{"formula": "aqueous conversion of [MoCl2(OH)3(H2O)]⁻ (distorted octahedral, triplet) to [MoCl2(OH)3]⁻ (trigonal bipyramidal, triplet)", "case": "mass-balanced with liquid-phase water", "xc": "LC-ωPBE-D3(BJ)/SMD//B3LYP-D4 with no outer waters", "remark": "not checked against measurements", "ΔG°(25 °C) [kJ mol⁻¹]": -11.9}
{"formula": "aqueous conversion of [Ce(HO2)2(H2O)5]⁺ (distorted tricapped trigonal prismatic, doublet, ligand bound by 2 O and 2 OH, protonated at coordinated O ×2) to [Ce(HO2)2(H2O)5]⁺ (dodecahedral, doublet, ligand bound by 2 O and 1 OH, protonated at O and coordinated O)", "case": "ligand, in any protonation state: peroxide", "xc": "LC-ωPBE-D3(BJ)/SMD//B3LYP-D4 with no outer waters", "remark": "not checked against measurements", "ΔG°(25 °C) [kJ mol⁻¹]": 11.0}
{"formula": "aqueous conversion of [In(C6H4N3)(H2O)6]²⁺ (pentagonal bipyramidal, singlet, ligand bound by 1 ring N) to [In(C6H5N3)(OH)(H2O)4]²⁺ (octahedral, singlet, ligand bound by 1 ring N, protonated at ring N)", "case": "balanced by liquid water; ligand, in any protonation state: benzotriazole", "xc": "r²SCAN-D4/SMD//B3LYP-D4 with no outer waters", "remark": "not checked against measurements", "ΔG°(25 °C) [kJ mol⁻¹]": -20.7}
{"formula": "aqueous conversion of [Sn(C2H4O2)(OH)(H2O)2]⁺ (distorted seesaw, singlet, ligand bound by 1 carboxyl O, protonated at carboxyl O) to [Sn(C2H3O2)(H2O)3]⁺ (square pyramidal, singlet, ligand bound by 2 carboxyl O)", "case": "balanced by liquid water; ligand, in any protonation state: acetate", "xc": "ωB97M-V/SMD//B3LYP-D4 with no outer waters", "remark": "not checked against measurements", "ΔG°(25 °C) [kJ mol⁻¹]": -13.5}
{"formula": "aqueous conversion of [Hg(CH3N5)(OH)(H2O)2]⁺ (distorted seesaw, singlet, ligand bound by 1 ring N, protonated at ring N) to [Hg(CH3N5)(OH)]⁺ (linear, singlet, ligand bound by 1 ring N, protonated at ring N)", "case": "balanced by liquid water; ligand, in any protonation state: 5-aminotetrazolate", "xc": "ωB97M-V/SMD//B3LYP-D4 with no outer waters", "remark": "not checked against measurements", "ΔG°(25 °C) [kJ mol⁻¹]": -6.5}
{"formula": "aqueous conversion of [Cu(C2H2N3)(H2O)4]⁺ (square pyramidal, doublet, ligand bound by 1 ring N) to [Cu(C2H2N3)(H2O)5]⁺ (octahedral, doublet, ligand bound by 1 ring N)", "case": "balanced by liquid water; ligand, in any protonation state: 1,2,3-triazole", "xc": "LC-ωPBE-D3(BJ)/SMD//B3LYP-D4 with no outer waters", "remark": "not checked against measurements", "ΔG°(25 °C) [kJ mol⁻¹]": 6.5}
{"formula": "aqueous conversion of [CuO(H2O)4]⁺ (square pyramidal, triplet) to [Cu(OH)2(H2O)2]⁺ (square planar, singlet)", "case": "mass-balanced with liquid-phase water", "xc": "PBE0-D3(BJ)/SMD//B3LYP-D4 with no outer waters", "remark": "not checked against measurements", "ΔG°(25 °C) [kJ mol⁻¹]": 18.8}
{"formula": "aqueous conversion of [Ce(NH3)(H2O)8]⁴⁺ (tricapped trigonal prismatic, singlet) to [Ce(NH3)(H2O)7]⁴⁺ (square antiprismatic, singlet)", "case": "mass-balanced with liquid-phase water", "xc": "ωB97M-V/SMD//B3LYP-D4 with no outer waters", "remark": "not checked against measurements", "ΔG°(25 °C) [kJ mol⁻¹]": 5.6}
{"formula": "aqueous conversion of [MoO2(C6H5O2)2] (distorted octahedral, singlet, ligand bound by 2 phenolic O and 2 phenolic OH, protonated at coordinated phenolic O ×2) to [MoO(C6H4O2)(C6H5O2)(OH)] (octahedral, singlet, ligand bound by 3 phenolic O and 1 phenolic OH, protonated at coordinated phenolic O)", "case": "balanced by liquid water; ligand, in any protonation state: catecholate", "xc": "LC-ωPBE-D3(BJ)/SMD//B3LYP-D4 with no outer waters", "remark": "not checked against measurements", "ΔG°(25 °C) [kJ mol⁻¹]": 11.3}
{"formula": "aqueous conversion of [PbF(H2O)3]⁺ (distorted seesaw, singlet) to [PbF(H2O)2]⁺ (trigonal pyramidal, singlet)", "case": "mass-balanced with liquid-phase water", "xc": "ωB97M-V/SMD//B3LYP-D4 with no outer waters", "remark": "not checked against measurements", "ΔG°(25 °C) [kJ mol⁻¹]": -0.1}
{"formula": "aqueous conversion of [Ge(C6H4O2)(OH)2(H2O)] (trigonal bipyramidal, singlet, ligand bound by 2 phenolic O) to [Ge(C6H5O2)(OH)3] (tetrahedral, singlet, ligand bound by 1 phenolic O, protonated at phenolic O)", "case": "balanced by liquid water; ligand, in any protonation state: catecholate", "xc": "LC-ωPBE-D3(BJ)/SMD//B3LYP-D4 with no outer waters", "remark": "not checked against measurements", "ΔG°(25 °C) [kJ mol⁻¹]": 5.7}
{"formula": "aqueous conversion of [Sc(H2O)7]³⁺ (capped octahedral, singlet) to [Sc(H2O)6]³⁺ (octahedral, singlet)", "case": "mass-balanced with liquid-phase water", "xc": "LC-ωPBE-D3(BJ)/SMD//B3LYP-D4 with no outer waters", "remark": "not checked against measurements", "ΔG°(25 °C) [kJ mol⁻¹]": -10.1}
{"formula": "aqueous conversion of [Hg(C3H4N2)(H2O)5]²⁺ (distorted octahedral, singlet, ligand bound by 1 ring N, protonated at ring N) to [Hg(C3H4N2)(H2O)4]²⁺ (square pyramidal, singlet, ligand bound by 1 ring N, protonated at ring N)", "case": "balanced by liquid water; ligand, in any protonation state: pyrazole", "xc": "ωB97M-V/SMD//B3LYP-D4 with no outer waters", "remark": "not checked against measurements", "ΔG°(25 °C) [kJ mol⁻¹]": -6.2}
{"formula": "aqueous conversion of [Mg(C2H6O7P2)(H2O)4] (octahedral, singlet, ligand bound by 2 phosphoryl O, protonated at alcohol O and phosphoryl O ×2) to [Mg(C2H6O7P2)(H2O)3] (octahedral, singlet, ligand bound by 1 alcohol OH and 2 phosphoryl O, protonated at coordinated alcohol O and phosphoryl O ×2)", "case": "balanced by liquid water; ligand, in any protonation state: 1-hydroxyethane-1,1-diphosphonate", "xc": "PBE0-D3(BJ)/SMD//B3LYP-D4 with no outer waters", "remark": "not checked against measurements", "ΔG°(25 °C) [kJ mol⁻¹]": 5.3}
{"formula": "aqueous conversion of [Cu(N2H4)(H2O)5]²⁺ (octahedral, doublet, ligand bound by 1 amine N) to [Cu(N2H4)(H2O)3]²⁺ (square planar, doublet, ligand bound by 1 amine N)", "case": "balanced by liquid water; ligand, in any protonation state: hydrazine", "xc": "ωB97M-V/SMD//B3LYP-D4 with no outer waters", "remark": "not checked against measurements", "ΔG°(25 °C) [kJ mol⁻¹]": 22.2}
{"formula": "aqueous conversion of [Sc(C2H5NO2)(OH)(H2O)4]²⁺ (pentagonal bipyramidal, singlet, ligand bound by 2 carboxyl O, protonated at amine N) to [Sc(C2H5NO2)(OH)(H2O)5]²⁺ (capped octahedral, singlet, ligand bound by 1 carboxyl O, protonated at amine N)", "case": "balanced by liquid water; ligand, in any protonation state: glycinate", "xc": "LC-ωPBE-D3(BJ)/SMD//B3LYP-D4 with no outer waters", "remark": "not checked against measurements", "ΔG°(25 °C) [kJ mol⁻¹]": 13.3}
{"formula": "the aqueous conversion of [In(C4H13N3)(H2O)3]³⁺ (octahedral, singlet, ligand bound by 3 amine N) to [In(C4H14N3)(OH)(H2O)3]³⁺ (octahedral, singlet, ligand bound by 2 amine N, protonated at amine N)", "case": "balanced by liquid water; ligand, in any protonation state: diethylenetriamine", "xc": "ωB97M-V/SMD//B3LYP-D4 with 12 explicit outer waters and a learned potential's vibrations", "remark": "not checked against measurements; unsure by about 10 kJ/mol", "ΔG°(25 °C) [kJ mol⁻¹]": 13.0}
{"formula": "the aqueous conversion of [Mn(NH2OH)(OH)(H2O)4]⁺ (octahedral, sextet, ligand bound by 1 amine N, protonated at O on N) to [Mn(NH2O)(H2O)4]⁺ (trigonal bipyramidal, sextet, ligand bound by 1 O on N)", "case": "balanced by liquid water; ligand, in any protonation state: hydroxylamine", "xc": "PBE0-D3(BJ)/SMD//B3LYP-D4 with no outer waters", "remark": "not checked against measurements", "ΔG°(25 °C) [kJ mol⁻¹]": 22.6}
{"formula": "the aqueous conversion of [RuO2(H2O)4]²⁺ (octahedral, triplet) to [RuO(OH)2(H2O)3]²⁺ (octahedral, singlet)", "case": "balanced by liquid water", "xc": "ωB97M-V/SMD//B3LYP-D4 with no outer waters", "remark": "not checked against measurements", "ΔG°(25 °C) [kJ mol⁻¹]": 20.3}
{"formula": "aqueous conversion of [Ti(OH)4(H2O)2]⁻ (octahedral, doublet) to [Ti(OH)4(H2O)]⁻ (trigonal bipyramidal, doublet)", "case": "mass-balanced with liquid-phase water", "xc": "ωB97M-V/SMD//B3LYP-D4 with 12 explicit outer waters and a learned potential's vibrations", "remark": "not checked against measurements; unsure by about 10 kJ/mol", "ΔG°(25 °C) [kJ mol⁻¹]": 8.0}
{"formula": "aqueous conversion of [Cu(C3H3NS)(H2O)5]²⁺ (octahedral, doublet, ligand bound by 1 ring N) to [Cu(C3H3NS)(H2O)4]²⁺ (square pyramidal, doublet, ligand bound by 1 ring N)", "case": "balanced by liquid water; ligand, in any protonation state: thiazole", "xc": "ωB97M-V/SMD//B3LYP-D4 with no outer waters", "remark": "not checked against measurements", "ΔG°(25 °C) [kJ mol⁻¹]": 2.0}
{"formula": "aqueous conversion of [Pb(NH3)4(H2O)]²⁺ (roughly square pyramidal, singlet) to [Pb(NH3)4]²⁺ (seesaw, singlet)", "case": "mass-balanced with liquid-phase water", "xc": "r²SCAN-D4/SMD//B3LYP-D4 with no outer waters", "remark": "not checked against measurements", "ΔG°(25 °C) [kJ mol⁻¹]": -5.8}
{"formula": "[MgF(OH)(H2O)4](aq) (distorted O_h, singlet) → [MgF(OH)(H2O)3](aq) (TBP, singlet)", "case": "mass-balanced with liquid-phase water", "xc": "r²SCAN-D4/SMD//B3LYP-D4 with no outer waters", "remark": "not checked against measurements", "ΔG°(25 °C) [kJ mol⁻¹]": -2.6}
{"formula": "aqueous conversion of [Co(C2H3O2)(H2O)5]⁺ (octahedral, quartet, ligand bound by 1 carboxyl O) to [Co(C2H3O2)(H2O)3]⁺ (trigonal bipyramidal, quartet, ligand bound by 2 carboxyl O)", "case": "balanced by liquid water; ligand, in any protonation state: acetate", "xc": "PBE0-D3(BJ)/SMD//B3LYP-D4 with no outer waters", "remark": "not checked against measurements", "ΔG°(25 °C) [kJ mol⁻¹]": 13.2}
{"formula": "the aqueous conversion of [Cd(NO3)2(H2O)4] (pentagonal bipyramidal, singlet, ligand bound by 3 O) to [Cd(NO3)2(H2O)3] (pentagonal bipyramidal, singlet, ligand bound by 4 O)", "case": "balanced by liquid water; ligand, in any protonation state: nitrate", "xc": "ωB97M-V/SMD//B3LYP-D4 with no outer waters", "remark": "not checked against measurements", "ΔG°(25 °C) [kJ mol⁻¹]": -4.2}
{"formula": "aqueous conversion of [Ni(HO2)2(H2O)4] (octahedral, triplet, ligand bound by 2 O, protonated at O ×2) to [Ni(HO2)2(H2O)3] (square pyramidal, triplet, ligand bound by 2 O, protonated at O ×2)", "case": "balanced by liquid water; ligand, in any protonation state: peroxide", "xc": "LC-ωPBE-D3(BJ)/SMD//B3LYP-D4 with no outer waters", "remark": "not checked against measurements", "ΔG°(25 °C) [kJ mol⁻¹]": 3.1}
{"formula": "the aqueous conversion of [Fe(CN)4(H2O)2]⁻ (octahedral, doublet, ligand bound by 4 C) to [Fe(CN)4(H2O)2]⁻ (octahedral, sextet, ligand bound by 4 C)", "case": "ligand, in any protonation state: cyanide", "xc": "ωB97M-V/SMD//B3LYP-D4 with no outer waters", "remark": "not checked against measurements", "ΔG°(25 °C) [kJ mol⁻¹]": 60.4}
{"formula": "the aqueous conversion of [NiF4(H2O)2]²⁻ (distorted octahedral, triplet) to [NiF4(H2O)]²⁻ (square pyramidal, triplet)", "case": "balanced by liquid water", "xc": "PBE0-D3(BJ)/SMD//B3LYP-D4 with no outer waters", "remark": "not checked against measurements; a species may have a lower form", "ΔG°(25 °C) [kJ mol⁻¹]": -0.5}
{"formula": "the aqueous conversion of [In(C2H3O2)(H2O)5]²⁺ (octahedral, singlet, ligand bound by 1 carboxyl O) to [In(C2H3O2)(H2O)4]²⁺ (octahedral, singlet, ligand bound by 2 carboxyl O)", "case": "balanced by liquid water; ligand, in any protonation state: acetate", "xc": "PBE0-D3(BJ)/SMD//B3LYP-D4 with no outer waters", "remark": "not checked against measurements", "ΔG°(25 °C) [kJ mol⁻¹]": 11.8}
{"formula": "aqueous conversion of [Zn(C5H7O2)(OH)(H2O)3] (octahedral, singlet, ligand bound by 2 carbonyl O) to [Zn(C5H7O2)(OH)(H2O)2] (trigonal bipyramidal, singlet, ligand bound by 2 carbonyl O)", "case": "balanced by liquid water; ligand, in any protonation state: acetylacetonate", "xc": "LC-ωPBE-D3(BJ)/SMD//B3LYP-D4 with no outer waters", "remark": "not checked against measurements", "ΔG°(25 °C) [kJ mol⁻¹]": -11.4}
{"formula": "aqueous conversion of [Ge(C2H3O2)(C2H4O2)(OH)3] (trigonal bipyramidal, singlet, ligand bound by 2 carboxyl O, protonated at carboxyl O) to [Ge(C2H3O2)2(OH)2] (octahedral, singlet, ligand bound by 4 carboxyl O)", "case": "balanced by liquid water; ligand, in any protonation state: acetate", "xc": "ωB97M-V/SMD//B3LYP-D4 with no outer waters", "remark": "not checked against measurements", "ΔG°(25 °C) [kJ mol⁻¹]": 4.8}
{"formula": "the aqueous conversion of [Ni(C6H4O2)(H2O)4] (octahedral, triplet, ligand bound by 2 phenolic O) to [Ni(C6H5O2)(OH)(H2O)4] (octahedral, triplet, ligand bound by 1 phenolic O, protonated at phenolic O)", "case": "balanced by liquid water; ligand, in any protonation state: catecholate", "xc": "r²SCAN-D4/SMD//B3LYP-D4 with no outer waters", "remark": "not checked against measurements; a structure keeps a stray imaginary mode", "ΔG°(25 °C) [kJ mol⁻¹]": 27.2}